Calculated properties

optB88-vdW//r2SCAN+rVV10 gives the reaction [C6H6N]* + GaCl3 → Cl* + [C6H6N]GaCl2 at a full inhibitor layer of aniline (bound by aniline → C6H6N* + ½ H2; 4.5 per nm²) on bare TiN(100) slab (surface cell area 1.78 nm²) (remark: not checked against measurements; an unconfirmed saddle) a ΔE‡ relative to the separated reactants of 0.64 eV.
optB88-vdW//r2SCAN+rVV10 gives the reaction [C6H13S]* + MoCl5 → Cl* + [C6H13S]MoCl4* at a full inhibitor layer of hexanethiol (bound by HexSH → C6H13S* + ½ H2; 5.9 per nm²) on clean Mo(110) (surface cell area 1.54 nm²) (remark: not checked against measurements; the top may be a constrained point on the way into the layer) a ΔE‡ relative to the separated reactants of 1.37 eV.
rev-vdW-DF2//r2SCAN+rVV10 predicts that the reaction [C7H8N]* + Ru(tmm)(CO)3 → [C7H8N]Ru(tmm)(CO)2* + CO (Ru(tmm)(CO)3 = tricarbonyl(trimethylenemethane)ruthenium) at a full inhibitor layer of p-toluidine (bound by toluidine → C7H8N* + ½ H2; 1.9 per nm²) on bare Ru(0001) (1.57 nm² cell) (remark: not checked against measurements; an unconfirmed saddle) has a ΔE‡ relative to the separated reactants of 1.11 eV and an ETS − EIS, with the adsorbed state as initial state (IS) of 1.55 eV.
r2SCAN+rVV10 gives the reaction O-H* + LaCp3 → O-La(C5H5)2* + CpH (LaCp3 = tris(cyclopentadienyl)lanthanum) at a full inhibitor layer of butanethiol (bound by BuSH + OH* → C4H9S* + H2O; 3.3 per nm²), less one molecule per cell, on amorphous HfO₂ surface bearing 6.7 OH groups per nm² (surface cell area 1.19 nm²) (remark: not checked against measurements; one patch of a glass that a learned potential made) a ΔE‡ relative to the separated reactants of -0.68 eV, an ETS − EIS, with the adsorbed state as initial state (IS) of 0.79 eV, a change in transition-state energy on inhibition, inhibited minus uninhibited, most favourable site on each surface of 0.46 eV, a reaction energy with the products still adsorbed, referenced to the separated reactants of -1.00 eV and a reaction energy from the separated reactants to the separated products of -0.16 eV.
optB88-vdW//r2SCAN+rVV10 gives the reaction [C10H22Si]H* + RuO4 → [C10H22Si]ORuO2(OH)* at a full inhibitor layer of (dimethylamino)dimethyl(octyl)silane (bound by SiMe2(nOct)(NMe2) + H* → SiC10H23* + C2H7N; 2.8 per nm²), less one molecule per cell, on amorphous SiO2 with 4.1 OH per nm² (1.45 nm² cell) (remark: not checked against measurements; one patch of a glass that a learned potential made; the reference layer relaxed to a lower form; the slab has a lower form) a ΔE‡ relative to the separated reactants of 0.49 eV, an ETS − EIS, with the adsorbed state as initial state (IS) of 1.06 eV and a reaction energy with the products still adsorbed, referenced to the separated reactants of -0.97 eV.
rev-vdW-DF2//r2SCAN+rVV10 predicts that the reaction HfCpCl3 → C5H4Cl3Hf* + H* (by C-H scission; HfCpCl3 = trichloro(cyclopentadienyl)hafnium) at a full inhibitor layer of aniline (bound by aniline → C6H6N* + ½ H2; 2.7 per nm²) on clean W(110) (surface cell area 1.48 nm²) (remark: not checked against measurements) has a ΔE‡ relative to the separated reactants of 0.78 eV, an ETS − EIS, with the adsorbed state as initial state (IS) of 1.44 eV, a change in transition-state energy on inhibition, inhibited minus uninhibited, most favourable site on each surface of 3.23 eV and a reaction energy with the products still adsorbed, referenced to the separated reactants of 0.06 eV.
optB88-vdW//r2SCAN+rVV10 gives the reaction Ru(tmm)(CO)3 → Ru(CO)3* + tmm* (Ru(tmm)(CO)3 = tricarbonyl(trimethylenemethane)ruthenium) at a full inhibitor layer of butyltrihydroxysilane (bound by Si(nBu)(OH)3 → SiC4H11O3* + ½ H2; 5.4 per nm²) on clean Cu(111) (surface cell area 1.48 nm²) (remark: not checked against measurements; a surface atom is drawn up, over an unknown barrier; from a constrained structure, not a true saddle; its electronic state is in doubt; the reference layer relaxed to a lower form) a ΔE‡ relative to the separated reactants of 3.35 eV, an ETS − EIS, with the adsorbed state as initial state (IS) of 3.78 eV and a change in transition-state energy on inhibition, inhibited minus uninhibited, most favourable site on each surface of 3.45 eV.
optB88-vdW//r2SCAN+rVV10 gives the reaction N-H* + Ru(EtCp)2 → N-Ru(EtCp)* + EtCpH (Ru(EtCp)2 = bis(ethylcyclopentadienyl)ruthenium) at a full inhibitor layer of butanethiol (bound by BuSH + NH2* → C4H9S* + NH3; 3.4 per nm²), less one molecule per cell, on (2×1)-reconstructed Si(100) with each dimer capped by one NH₂ and one H (NH₂ groups all on the same side of the row) (surface cell area 1.18 nm²) (remark: not checked against measurements) a ΔE‡ relative to the separated reactants of 1.84 eV, a reaction energy with the products still adsorbed, referenced to the separated reactants of 1.11 eV and a reaction energy from the separated reactants to the separated products of 1.41 eV.
r2SCAN+rVV10 gives the reaction MoO2Cl2 → MoO2Cl* + Cl* at a full inhibitor layer of aniline (bound by aniline → C6H6N* + ½ H2; 3.0 per nm²), less one molecule per cell, on bare Rh(111) (0.99 nm² cell) (remark: not checked against measurements; r2SCAN+rVV10's magnetism here may be an artefact) a ΔE‡ relative to the separated reactants of -1.81 eV, an ETS − EIS, with the adsorbed state as initial state (IS) of 0.96 eV and a reaction energy with the products still adsorbed, referenced to the separated reactants of -1.87 eV.
rev-vdW-DF2//r2SCAN+rVV10 gives the reaction O-H* + MoO2Cl2 → O-MoO2Cl* + HCl at a full inhibitor layer of trimethoxy(propyl)silane (bound by Si(nPr)(OMe)3 + H* → SiC5H13O2* + CH4O; 2.0 per nm²), less one molecule per cell, on amorphous WO₃ slab with a surface OH density of 4.1 per nm², modeling the native oxide on tungsten (surface cell area 1.46 nm²) (remark: not checked against measurements; from a constrained structure, not a true saddle; one patch of a glass that a learned potential made) a ΔE‡ relative to the separated reactants of -0.30 eV, an ETS − EIS, with the adsorbed state as initial state (IS) of 0.43 eV and a change in transition-state energy on inhibition, inhibited minus uninhibited, most favourable site on each surface of -0.19 eV.
r2SCAN+rVV10 gives the reaction Ru(tmm)(CO)3 → C7H5O3Ru* + H* (by C-H scission, and then H2O leaves to the gas; Ru(tmm)(CO)3 = tricarbonyl(trimethylenemethane)ruthenium) at a full inhibitor layer of (dimethylamino)trimethylsilane (bound by SiMe3(NMe2) + H* → SiC3H9* + C2H7N; 2.8 per nm²), less one molecule per cell, on wurtzite-structure (B4) CoO(0001) with 5.7 bridging OH per nm², standing in for the native oxide of cobalt (surface cell area 1.40 nm²) (remark: not checked against measurements) a ΔE‡ relative to the separated reactants of 0.43 eV, an ETS − EIS, with the adsorbed state as initial state (IS) of 1.26 eV, a change in transition-state energy on inhibition, inhibited minus uninhibited, most favourable site on each surface of 0.20 eV, a reaction energy with the products still adsorbed, referenced to the separated reactants of -0.05 eV and a reaction energy from the separated reactants to the separated products of 0.89 eV.
r2SCAN+rVV10 predicts that the reaction C2H3O2* + H2O → AcOH + OH* at a full inhibitor layer of acetic acid (bound by AcOH → C2H3O2* + ½ H2; 7.2 per nm²) on clean Pt(111) (surface cell area 1.67 nm²) (remark: this method missed its lab check on layers' densities and losses; a higher saddle may lie on the way) has a ΔE‡ relative to the separated reactants of 0.14 eV.
optB88-vdW//r2SCAN+rVV10 gives the reaction MoF6 → MoF5* + F* on GaN(0001) with three OH and one H₂O per four surface Ga atoms (surface cell area 1.05 nm²) (remark: r2SCAN+rVV10 missed its lab check on barriers; other bonds change too; the polar slab has an unscreened field; the saddle may be that of another motion; the slab has a lower form) a ΔE‡ relative to the separated reactants of -0.28 eV.
HSE06-D3(BJ)//r2SCAN+rVV10 with a ωB97M-V cluster correction gives the reaction Ge-H* + Ru(tmm)(CO)3 → Ge-Ru(CO)3(tmm·H)* (Ru(tmm)(CO)3 = tricarbonyl(trimethylenemethane)ruthenium) on Si0.5Ge0.5(100), with OH on each dimer's Si and H on its Ge, on alternate sides of the row (1.22 nm² cell) (remark: r2SCAN+rVV10 missed its lab check on barriers; one random arrangement of the alloy) a ΔE‡ relative to the separated reactants of 1.09 eV.
rev-vdW-DF2//r2SCAN+rVV10 gives the reaction O-H* + Ru(tmm)(CO)3 → O-Ru(CO)3(tmm·H)* (Ru(tmm)(CO)3 = tricarbonyl(trimethylenemethane)ruthenium) at a full inhibitor layer of (dimethylamino)trimethylsilane (bound by SiMe3(NMe2) + H* → SiC3H9* + C2H7N; 2.3 per nm²) on hydroxylated rutile SnO₂(110) carrying 4.7 terminal OH per nm² and 4.7 bridging OH per nm² (surface cell area 1.29 nm²) (remark: not checked against measurements; from a constrained structure, not a true saddle; other bonds change too; sensitive to the slab's thickness) a ΔE‡ relative to the separated reactants of 3.38 eV, an ETS − EIS, with the adsorbed state as initial state (IS) of 3.72 eV and a change in transition-state energy on inhibition, inhibited minus uninhibited, most favourable site on each surface of 2.65 eV.
r2SCAN+rVV10 gives the reaction [C8H11O2Si]* + Mo(CO)6 → [C8H11O2Si]Mo(CO)5* + CO at a full inhibitor layer of trimethoxy(phenyl)silane (bound by SiPh(OMe)3 + H* → SiC8H11O2* + CH4O; 1.8 per nm²), less one molecule per cell, on amorphous Al2O3 with 7.2 OH per nm² (1.11 nm² cell) (remark: not checked against measurements; one patch of a glass that a learned potential made; the slab has a lower form) a ΔE‡ relative to the separated reactants of 0.62 eV, an ETS − EIS, with the adsorbed state as initial state (IS) of 1.41 eV, a reaction energy with the products still adsorbed, referenced to the separated reactants of 0.05 eV and a reaction energy from the separated reactants to the separated products of 0.25 eV.
ωB97M-V//r2SCAN+rVV10 predicts that the reaction N-H* + HfCp(NMe2)3 → N-Hf(NMe2)3* + CpH (HfCp(NMe2)3 = (cyclopentadienyl)tris(dimethylamido)hafnium) on a-Si₃N₄ surface bearing 4.3 NH₂ groups and 4.3 NH groups per nm² (surface cell area 1.16 nm²) (remark: r2SCAN+rVV10 missed its lab check on barriers; crowded by its periodic images; its edge-sharing tetrahedra may be unusually reactive; one patch of a glass that a learned potential made; the slab has a lower form) has a ΔE‡ relative to the separated reactants of 0.40 eV.
r2SCAN+rVV10 predicts that the reaction HfCp(NMe2)3 → Hf(C5H5)(NMe2)2* + NMe2* (HfCp(NMe2)3 = (cyclopentadienyl)tris(dimethylamido)hafnium) on pristine cubic TaN(100), distorted (surface cell area 1.54 nm²) (remark: this method missed its lab check on barriers; a structure isn't fully relaxed; the ideal slab's distortion is peculiar to this cell) has a ΔE‡ relative to the separated reactants of -3.23 eV.
optB88-vdW//r2SCAN+rVV10 predicts that the reaction Ru(tmm)(CO)3 → Ru(tmm)(CO)2* + CO (Ru(tmm)(CO)3 = tricarbonyl(trimethylenemethane)ruthenium) at a full inhibitor layer of butylphosphonic acid (bound by BuPO3H2 + OH* → PC4H10O3* + H2O; 3.8 per nm²), less one molecule per cell, on disordered RuO₂ layer on Ru(0001), with 3.8 OH per nm² (a model of ruthenium's native oxide) (surface cell area 1.57 nm²) (remark: not checked against measurements; from a constrained structure, not a true saddle; its electronic state is in doubt; one patch of a glass that a learned potential made; the reference layer relaxed to a lower form) has a ΔE‡ relative to the separated reactants of 2.89 eV, an ETS − EIS, with the adsorbed state as initial state (IS) of 3.66 eV and a change in transition-state energy on inhibition, inhibited minus uninhibited, most favourable site on each surface of 2.59 eV.
ωB97M-V//r2SCAN+rVV10 predicts that the reaction O-H* + HfCl4 → O-HfCl3* + HCl at a full inhibitor layer of (dimethylamino)trimethylsilane (bound by SiMe3(NMe2) + H* → SiC3H9* + C2H7N; 2.8 per nm²) on (0001)-oriented wurtzite ZnO with a hydroxyl-terminated surface carrying 5.6 bridged OH groups/nm² (surface cell area 1.44 nm²) (remark: not checked against measurements; a surface atom is drawn up, over an unknown barrier; from a constrained structure, not a true saddle; other bonds change too; the polar slab has an unscreened field; the top may be a constrained point on the way into the layer) has a ΔE‡ relative to the separated reactants of 0.08 eV and a change in transition-state energy on inhibition, inhibited minus uninhibited, most favourable site on each surface of 2.98 eV.
HSE06-D3(BJ)//r2SCAN+rVV10 gives the reaction [C4H10O3P]* + Ru(tmm)(CO)3 → [C4H10O3P]Ru(tmm)(CO)2* + CO (Ru(tmm)(CO)3 = tricarbonyl(trimethylenemethane)ruthenium) at a full inhibitor layer of butylphosphonic acid (bound by BuPO3H2 + OH* → PC4H10O3* + H2O; 3.4 per nm²), less one molecule per cell, on amorphous MoO3 with 4.1 OH per nm² (a model of molybdenum's native oxide) (1.46 nm² cell) (remark: not checked against measurements; a structure isn't fully relaxed; from a constrained structure, not a true saddle; its electronic state is in doubt; may be too low, as electrons probably enter the slab's coarsely sampled conduction band; one patch of a glass that a learned potential made; the reference layer relaxed to a lower form) a ΔE‡ relative to the separated reactants of 1.44 eV and an ETS − EIS, with the adsorbed state as initial state (IS) of 2.04 eV.
optB88-vdW//r2SCAN+rVV10 gives the reaction Ru(tmm)(CO)3 → Ru(tmm)(CO)2* + CO (Ru(tmm)(CO)3 = tricarbonyl(trimethylenemethane)ruthenium) at a full inhibitor layer of ethanol (bound by EtOH + OH* → C2H5O* + H2O; 4.5 per nm²) on hydroxylated monoclinic ZrO₂(1̄11) with 4.5 bridging OH nm⁻² (surface cell area 1.33 nm²) (remark: not checked against measurements; a higher saddle may lie on the way; from a constrained structure, not a true saddle; the constraint may raise the top) a ΔE‡ relative to the separated reactants of 2.75 eV, an ETS − EIS, with the adsorbed state as initial state (IS) of 3.42 eV and a change in transition-state energy on inhibition, inhibited minus uninhibited, most favourable site on each surface of 2.12 eV.
r2SCAN+rVV10 gives the reaction HfCl4 → HfCl3* + Cl* at a full inhibitor layer of (dimethylamino)trimethylsilane (bound by SiMe3(NMe2) → SiC5H14N* + H*; 2.7 per nm²) on bare CoSi2(111), ending in a Si-Co-Si trilayer (1.10 nm² cell) (remark: not checked against measurements; a surface atom is drawn up, over an unknown barrier; the top may be a constrained point on the way into the layer) a ΔE‡ relative to the separated reactants of 1.10 eV and a change in transition-state energy on inhibition, inhibited minus uninhibited, most favourable site on each surface of 2.19 eV.